Simulation summary

Q: What does r2SCAN give for KLiSnF6 [P-31c]?
A: The density of states effective mass for electrons is 0.79 m_0, the 300 K effective density of conduction-band states NC is 1.8e+19 cm^-3, the energy separation between the two lowest conduction bands is 0.43 eV, the hole density-of-states effective mass is 41 m_0, the effective valence band density of states (300 K) is 6.7e+21 cm^-3 and the valence-band separation Ev1 − Ev2 is 0.00 eV.

Q: What does r²SCAN+rVV10 give for Ac6MnSi2S14 [P3]?
A: The density of states effective mass for electrons is 1.3 m_0, the 300 K effective density of conduction-band states NC is 3.7e+19 cm^-3, the CB1–CB2 separation within the CBM spin channel is 0.42 eV, the opposite-spin CB edge relative to the overall CB minimum is 0.02 eV, the mh is 5.9 m_0 and the hole density-of-states effective mass is 6.0 m_0.

Task: estimate the r2SCAN result for rhombohedral Zn4NaAs3 [R-3m].
Answer: density of states effective mass for electrons 1.4 m_0, 300 K effective density of conduction-band states NC 3.9e+19 cm^-3, energy separation between the two lowest conduction bands 0.75 eV, mh 0.51 m_0, hole density-of-states effective mass 0.99 m_0 and effective valence band density of states (300 K) 2.5e+19 cm^-3

Task: estimate the r²SCAN+rVV10 result for MgSn2Se4 [C2].
Answer: density of states effective mass for electrons 0.94 m_0, 300 K effective density of conduction-band states NC 2.3e+19 cm^-3, energy separation between the two lowest conduction bands 2.05 eV, mh 0.68 m_0, hole density-of-states effective mass 1.2 m_0 and effective valence band density of states (300 K) 3.5e+19 cm^-3

Q: What does r2SCAN give for monoclinic Al2LaBa3O8 [P2/c]?
A: The density of states effective mass for electrons is 9.7 m_0, the 300 K effective density of conduction-band states NC is 7.5e+20 cm^-3, the CB1–CB2 separation within the CBM spin channel is 0.04 eV, the mh is 9.7 m_0, the hole density-of-states effective mass is 11 m_0 and the effective valence band density of states (300 K) is 8.6e+20 cm^-3.

Task: estimate the r2SCAN result for TbAc2InO6 [P21/c].
Answer: density of states effective mass for electrons 0.36 m_0, 300 K effective density of conduction-band states NC 5.4e+18 cm^-3, energy separation between the two lowest conduction bands 0.89 eV, mh 1.6 m_0, hole density-of-states effective mass 1.4 m_0 and effective valence band density of states (300 K) 4.3e+19 cm^-3

Q: What does r2SCAN give for cubic TaInF6 [Fm-3m]?
A: The density of states effective mass for electrons is 14 m_0, the 300 K effective density of conduction-band states NC is 1.3e+21 cm^-3, the energy separation between the two lowest conduction bands is 0.00 eV, the mh is 1.5 m_0, the hole density-of-states effective mass is 3.4 m_0 and the effective valence band density of states (300 K) is 1.6e+20 cm^-3.

Q: What does r²SCAN+rVV10 give for orthorhombic Rb4P3 [Cmcm]?
A: The density of states effective mass for electrons is 2.6 m_0, the 300 K effective density of conduction-band states NC is 1.1e+20 cm^-3, the CB1–CB2 separation within the CBM spin channel is 0.00 eV, the mh is 2.9 m_0, the hole density-of-states effective mass is 3.8 m_0 and the effective valence band density of states (300 K) is 1.8e+20 cm^-3.

Task: estimate the r²SCAN+rVV10 result for monoclinic Li3NaCs2As2 [Pm].
Answer: density of states effective mass for electrons 0.24 m_0, 300 K effective density of conduction-band states NC 2.9e+18 cm^-3, energy separation between the two lowest conduction bands 0.56 eV, mh 0.73 m_0, hole density-of-states effective mass 1.9 m_0 and effective valence band density of states (300 K) 6.6e+19 cm^-3

Q: What does r²SCAN+rVV10 give for orthorhombic AlY3Te6 [Cmc21]?
A: The density of states effective mass for electrons is 0.85 m_0, the 300 K effective density of conduction-band states NC is 2e+19 cm^-3, the energy separation between the two lowest conduction bands is 0.09 eV, the mh is 0.55 m_0, the hole density-of-states effective mass is 1.5 m_0 and the effective valence band density of states (300 K) is 4.5e+19 cm^-3.

Q: What does r²SCAN+rVV10 give for triclinic C8H18I4Si2 [P-1]?
A: The density of states effective mass for electrons is 1.6 m_0, the 300 K effective density of conduction-band states NC is 5.1e+19 cm^-3, the energy separation between the two lowest conduction bands is 0.63 eV, the mh is 1.3 m_0, the hole density-of-states effective mass is 1.4 m_0 and the effective valence band density of states (300 K) is 4.2e+19 cm^-3.

Task: estimate the r²SCAN+rVV10 result for hexagonal CeCsTeS [P-6m2].
Answer: density of states effective mass for electrons 5.1 m_0, 300 K effective density of conduction-band states NC 2.8e+20 cm^-3, CB1–CB2 separation within the CBM spin channel 0.00 eV, hole density-of-states effective mass 26 m_0, effective valence band density of states (300 K) 3.2e+21 cm^-3 and energy separation to the next valence band of the same spin 0.00 eV